DFT results

Formula & Symmetry & System & Theory & Remark & Result \\
\hline
ScAl & #221 & Sn diffusion by exchange with a vacancy, on Al's site, paired with a vacancy of Al, rich limits set by the pure elements or spontaneous vacancies, ignoring other compounds & PBEsol on r2SCAN geometries & the same calculation in r2SCAN missed its lab check; the whole cell distorts, so it may depend on the cell's size; an upper bound; diffusion in real samples may be far faster & Q with thermal equilibrium vacancies (Sc-rich limit) 2.96 eV; Q with thermal equilibrium vacancies (Al-rich limit) 3.89 eV \\
orthorhombic Hf0.5Zr0.5O2 between TiN(111) electrodes with 5.6 more O per nm² & - & O vacancy (3.9 Å into the orthorhombic Hf0.5Zr0.5O2 from the electrode's outer plane that the polarization points towards; nearest its centre are Hf at 1.9 Å, Zr at 2.0 Å and Hf at 2.1 Å) in a stack & PBEsol on r2SCAN geometries & atoms' shifts narrowly missed their lab check; one small model of the interface; the oxide has a head-to-head domain wall & initial-state contribution to the defect-induced Hf 4f binding-energy shift of an atom 1.9 Å from the defect's center 0.03 eV; initial-state contribution to the defect-induced Zr 3d binding-energy shift of an atom 2.0 Å from the defect's center -0.21 eV; initial-state contribution to the defect-induced Hf 4f binding-energy shift of an atom 2.1 Å from the defect's center -0.33 eV; initial-state contribution to the defect-induced O 1s binding-energy shift of an atom 2.3 Å from the defect's center 0.21 eV; initial-state contribution to the defect-induced O 1s binding-energy shift ΔE_B of an individual atom 2.5 Å from the defect center (algebraically lower of 2 distinct shifts at that distance) 0.06 eV; defect-induced O 1s core-level binding energy shift (initial-state approximation, single atom at 2.5 Å from the defect centre, higher-valued of 2 groups there) 0.31 eV \\
substitutional Sn on the Rh site at the Σ3 (111)[1-10] symmetric tilt grain boundary of CsCl-type RhAl & - & substituting on the most open Rh site, one solute atom per 0.61 nm² & r2SCAN & not checked against measurements & segregation energy from substitutional solution in the RhAl bulk (negative when the solute is bound) -2.00 eV \\
amorphous InGaZnO_x (In/Ga/Zn molar ratio 1/4/1) & - & O atom (bonded to 2 Ga and 1 Zn; 3.43 Å from the defect) at interstitial H (charge -1; as H on metal; nearest metals Zn at 1.7 Å, In at 1.8 Å, Ga at 2.8 Å, Ga at 2.9 Å and Ga at 3.4 Å) & LAK on r2SCAN geometries & such values missed their lab check; a learned potential made the glass; usually not the lowest form at this charge & NQCC C_Q for ¹⁷O 4.91 MHz \\
low-density a-InGaZnO4 (ρ = 5.53 g/cm³) & - & O atom (bonded to 1 In and 3 Ga; 2.78 Å from the defect) at an O vacancy with one H 2.7 Å away (charge -1; as H on metal; the missing O was bonded to 1 Ga and 2 Zn; the metals nearest to the vacant site are Ga at 1.4 Å, Zn at 1.8 Å, Ga at 2.9 Å, Zn at 3.4 Å and Ga at 3.7 Å) & r2SCAN & such values missed their lab check; a learned potential made the glass; metals trap two of the electrons, and in HSE06 such forms are almost never as stable as charge +1 & NQCC C_Q for ¹⁷O 2.56 MHz; EFG asymmetry parameter η 0.59 \\
interstitial O in amorphous Ga-Zn oxide (Ga:Zn = 2:1) & - & at a site where it rests at charge 0 as a peroxide ion, with O bonded to Ga at 1.96 Å, Zn at 2.02 Å, and O bonded to Zn at 1.98 Å, Ga at 1.98 Å, Fermi level at the conduction band minimum, against ½O2 & HSE06 & a learned potential made the glass; not checked against measurements, and a related check on crystals missed; one site in one model & defect formation energy E^f[X^q] for q = 0 1.15 eV \\
clean (110) surface of GaSb & - & reaction Bi(CH3)3(g) → Bi(CH3)2* + CH3* (dissociative adsorption; Bi(CH3)2 goes to the Sb atom and CH3 to the Ga atom) at two bonded surface atoms (bare Ga and bare Sb), 1.58 nm² cell & transition-state theory on r2SCAN+rVV10 & this method missed its lab check on barriers; a higher saddle may lie on the way & log10 r (r in s⁻¹ per free site), from the gas phase at 1 Torr and 400 °C -2.5; log10 r (r in s⁻¹ per free site), from the gas phase at 1 Torr and 550 °C -1.8; log10 r (r in s⁻¹ per free site), from the gas phase at 1 Torr and 700 °C -1.2; log10 of the rate coefficient in s⁻¹ for crossing the barrier out of the adsorbed state at 400 °C 3.7; log10 of the rate coefficient in s⁻¹ for crossing the barrier out of the adsorbed state at 550 °C 5.4; log10 of the rate coefficient in s⁻¹ for crossing the barrier out of the adsorbed state at 700 °C 6.6 \\
(0001)-oriented α-Al2O3 with its surface hydroxylated to 15.3 bridging OH per nm² & - & surface O atom (bonded to 2 Al, and to In of the adsorbate; level with the adsorbate-free surface's top heavy atom; one of 2 alike) beside the adsorbed product of the step O-H* + O-InMe2* → (O)2InMe* + CH4 (earlier: InMe3 binds at O-H and loses Me as CH4), coverage 0.73 per nm² & r2SCAN+rVV10 & the product may have lower forms & d_min(O–Al) 1.77 Å; distance from O to its farthest bonded Al neighbor 1.86 Å; bond length between surface O and adsorbate In 2.01 Å \\
bare Au(111) substrate & - & ordered monolayer of the alcohol C10H5F17O (R-OH → RO* + ½ H2, R = 1H,1H,2H,2H-perfluorodecyl) & optB88-vdW on rev-vdW-DF2 geometries & this kind of calculation missed its lab check; without the herringbone reconstruction & packing density with the lowest energy per molecule among 2.29, 2.75 and 3.43 3.43 molecules/nm² \\
gas-phase cleavage of rearranged Co(SiH3)(CO)⁺ into Co(CO) plus the SiH3⁺ ion & - & - & ωB97M-V//ωB97X-D3(BJ) & not checked against measurements; spin-contaminated & dissociation energy (T = 0 K) 3.26 eV \\
hydroxylated (111)-oriented slab of bixbyite In2O3 with 3.4 bridged OH groups per nm² & - & surface In atom (bonded to 5 O, and to O of the adsorbate; 1.4 Å below the adsorbate-free surface's top heavy atom; one of 2 alike) beside reacted hexafluoroacetylacetone (enol) (split into C5HF6O2 (on In) and H (on O)), coverage 0.56 per nm² & PBEsol ΔSCF on r2SCAN+rVV10 geometries & its lab check passed, but had no case like this; its calibration, in a metal, may not carry over; other products may be lower & In 3d5/2 core-level binding energy (CLBE, from the surface's pre-adsorption vacuum level, aligned to one measured peak) 448.48 eV \\
wurtzite AlN with Ca on 8.33% of the cation sites and Ti on 8.33% of the cation sites & - & (0001) film at +3% biaxial strain, one quasi-random Al40Ca4Ti4N48 cell, uniform polarization reversal through the layered hexagonal structure & PBEsol & not checked against measurements & barrier height for polarization switching 136.4 meV per formula unit; end-point energy difference of the switching path (final minus initial) at fixed dopant arrangement 13.9 meV per formula unit; c-axis spontaneous polarization, half the polarization change on switching 109.1 μC/cm² \\
cyclo[C(CH3)(NCH3)N(CH3)SiH2] adsorbed on Ni/Si-terminated NiSi(010) (axes b < a < c) & - & - & r2SCAN+rVV10//rev-vdW-DF2 & the same calculation in rev-vdW-DF2 missed its lab check; a bond is so stretched that an adsorbate may be little more than its pieces; some starts fell apart, so it may be short-lived & energy of formation from CH4(g), NH3(g), SiH4(g) and H2(g) 2.96 eV \\
Ge(100)-(2×1), with one SH and one H on each dimer, and every SH on the same side of the row & - & reaction S-H* + Ti(NMe2)4 → S-Ti(NMe2)3* + HNMe2 (first ligand exchange), 1.28 nm² cell & RPBE//r2SCAN+rVV10 & r2SCAN+rVV10 missed its lab check on barriers; no saddle was found; the barrier from the intact adsorbed state is unknown & E_a,overall incl. desorption (largest energy increase from any state to a later one) 0.41 eV \\
reaction TaHCp2* → TaCp2* + H* on N-terminated ε-TaN(10-11) & - & - & harmonic transition-state theory on optB88-vdW//rev-vdW-DF2 & the same calculation in rev-vdW-DF2 missed its lab check on barriers & log10 k_b (s⁻¹ per site, unit coverages) at 300 °C 6.7 \\
a-InGaO (In:Ga = 2:1) & - & O atom (bonded to 2 In and 1 Ga; 3.16 Å from the defect) at interstitial H (charge -1; as a hydroxyl; nearest metals Ga at 2.4 Å, In at 2.7 Å, In at 2.8 Å, Ga at 2.8 Å and In at 3.0 Å) & LAK on r2SCAN geometries & such values missed their lab check; a learned potential made the glass; it may ionize in a larger cell; metals trap two of the electrons, and in HSE06 such forms are almost never as stable as charge +1 & NQCC C_Q for ¹⁷O 3.20 MHz \\
a-InZnO (In:Zn = 1:1) & - & O atom (bonded to 3 In and 1 Zn; 3.12 Å from the defect) at an O vacancy (charge 0; the missing O was bonded to 2 In and 2 Zn; nearest metals In at 1.7 Å, In at 2.0 Å, Zn at 2.1 Å, Zn at 2.5 Å and In at 3.6 Å) & HSE06 on r2SCAN geometries & such values missed their lab check; a learned potential made the glass; the sign means little, as η is near 1 & NQCC C_Q for ¹⁷O -1.63 MHz \\
the gas-phase ligand exchange IrCl3 + AlI3 → IrCl2I + AlClI2 & - & - & ωB97X-D3(BJ) & - & distance between the newly bonded Ir and I atoms in the first product 2.47 Å; Mayer bond order (MBO) of the newly formed Ir–I bond in the first product 1.21; Hirshfeld charge of Ir in the first product 0.20 e \\
the gas-phase protolysis Ti(CH3)Cl3 + H2O2 → Ti(CH3)(OOH)Cl2 + HCl & - & - & PW6B95-D3(BJ)//ωB97X-D3(BJ) & the same calculation in ωB97M-V missed its lab check on activation energies & 298 K activation enthalpy for the singlet channel measured from the separated-reactant asymptote 22.1 kJ/mol \\
a-InZnO (In:Zn = 1:3) & - & Zn atom (bonded to 4 O; 2.75 Å from the defect) at an O vacancy holding one H (charge -1; as H on metal; the missing O was bonded to 3 In and 1 Zn; nearest metals In at 1.6 Å, In at 2.0 Å, Zn at 2.3 Å, In at 2.7 Å and In at 3.6 Å) & r2SCAN & not checked against measurements; a learned potential made the glass; it may ionize in a larger cell; metals trap two of the electrons, and in HSE06 such forms are almost never as stable as charge +1; without the cell's charged background, about 0.2 eV higher per unit of positive charge; with the core hole its sign may differ & initial-state Zn 1s binding energy relative to the average for zinc in the defect-free film -0.17 eV; Zn 1s binding energy shift in the initial-state approximation, relative to the same atom without the defect 0.01 eV \\
polar o-ZrO2 co-doped on the cation sublattice with Ca (6.25%) and Ta (12.5%) & - & stress-free, one quasi-random Zr26Ta4Ca2O64 cell & r2SCAN+rVV10 & - & mass density 6.434 g/cm3; effective infrared-active mode frequency 288 cm-1 \\
PbS & Fm-3m & cleavage on the (111) plane, cut between atomic planes 1.73 Å apart, with Pb outermost on one side and S on the other & r2SCAN & - & broken-bond density 19.4 per nm²; longitudinal stiffness coefficient C_nnnn along the plane normal n 85 GPa \\
gaseous dichlorodioxomolybdenum (MoO2Cl2) & - & Mo atom (bonded to 2 O and 2 Cl), isolated molecule & all-electron r2SCAN ΔSCF on r2SCAN+rVV10 geometries & its lab check passed, but lacked some of these elements; less sure for a transition metal in a compound & Mo 3d5/2 XPS binding-energy shift relative to Mo bonded to 6 C in gas-phase molybdenum hexacarbonyl 4.74 eV \\
vacancy-compensated La-doped ZrO2 in the antipolar Pbca structure, 12.5% La on cation sites, 3.12% V_O on O sites & - & clamped to the polar phase's (111) plane at 0% biaxial strain, in its own lowest orientation, one quasi-random Zr28La4O62 cell & PBEsol & not checked against measurements & shortest edge length of the pseudo-cubic unit cell 5.130 Å; second-longest pseudocubic lattice parameter 5.167 Å; longest pseudocubic axis 5.244 Å \\
N at the Σ7 (321)[-111] symmetric tilt grain boundary in fcc Ir & - & interstitial, 3.62 solute atoms per nm² & PBEsol with spin–orbit coupling + Landauer transport & the same calculation in r2SCAN missed its lab check on pure metals' clean boundaries; may not be converged & ΔRA relative to the clean boundary -0.040 fΩ m²; area-specific resistance 0.703 fΩ m²; average reflection probability R 57.3 %; Landauer–Büttiker conductance per unit area 0.8155 ×10¹⁵ S/m² \\
p(2×2) asymmetric-dimer reconstruction of clean Si(100) & - & F atom (bonded to Ta; F-Ta 1.88 Å; one of 3 alike) of intact adsorbed TaF5, coverage 0.85 per nm² & r2SCAN ΔSCF on r2SCAN+rVV10 geometries & not checked against measurements; partly dissociated, with a bond stretched by over 18% & ΔE_IS(F 1s) relative to F bonded to Ta in gaseous TaF5, averaged over 5 such F atoms -0.35 eV \\
adsorbed Pt monomer on Co(0001) stretched biaxially by 1.5% & - & - & RPBE & - & shortest distance to an Co atom at the transition state of the lowest-barrier hop 2.40 Å; adatom height at the transition state of the easiest hop, relative to the clean surface's outermost atom 1.91 Å; Bader charge at the saddle point of the lowest-barrier hop -0.53 e; absolute Hirshfeld spin moment of the adatom at the saddle point of the easiest hop 0.60 μB \\
gas-phase protolysis Ru(CH3)Cp(CO)2 + CH3OH → Ru(CH3O)(CH3)(CO)2 + CpH & - & - & transition-state theory with Eckart tunneling on PBE0-D3(BJ)//ωB97X-D3(BJ) & the same calculation in ωB97M-V missed its lab check on rates & log10(k_∞/cm³ molecule⁻¹ s⁻¹) at 100 °C -31.8; log10(k_∞/cm³ molecule⁻¹ s⁻¹) at 200 °C -27.7; log10(k_∞/cm³ molecule⁻¹ s⁻¹) at 300 °C -25.3; log10(k_∞/cm³ molecule⁻¹ s⁻¹) at 400 °C -23.6 \\
clean (10-10) surface of GaN & - & surface Ga atom (bonded to 3 N, and to F of the adsorbate; 0.1 Å above the adsorbate-free surface's top heavy atom) beside reacted NF3 (split into N2 (with N from the slab, on Ga) and 3 × F (on Ga)), coverage 1.01 per nm² & HSE06 ΔSCF on r2SCAN+rVV10 geometries & its lab check passed, but had no case like this; other products may be lower & E_B(Ga 2p3/2) − E_B(substrate Ga 2p3/2) -0.23 eV \\
polar Pca2₁ phase of HfO2 with 12.5 cat.% Ti & - & clamped to the polar phase's (111) plane at -2% biaxial strain, in its own lowest orientation, one quasi-random Hf28Ti4O64 cell & LDA & not checked against measurements & shortest edge length of the pseudo-cubic unit cell 4.901 Å; second-longest pseudocubic lattice parameter 4.934 Å; longest pseudocubic axis 5.110 Å \\
H2/Si-terminated TaSi2(10-12) with an Cl precoverage of 9.2 nm⁻² & - & 1.53 nm² cell & rev-vdW-DF2 & may include a further rebuilding of the surface; the layer is metastable; a rough estimate, and no saddle & energy cost of forcing the molecule through the layer, with respect to the gas 0.65 eV \\
rutile (TiO2) & - & Os-for-Ti substitution (Os_Ti), charge -1, spin 1/2, about C2h symmetry, nucleus: O with 2 Ti at 1.89 to 1.95 Å and 1 Os at 2.02 Å, 2.02 Å from the atom with the most spin, mean of 2 alike & r2SCAN on HSE06 geometries & in a test radical the isotropic part was over 25% off the all-electron value & Fermi contact hyperfine coupling a_iso of ¹⁷O -6.26 MHz; ¹⁷O dipolar hyperfine coupling T (A∥ = a_iso + 2T) -6.70 MHz \\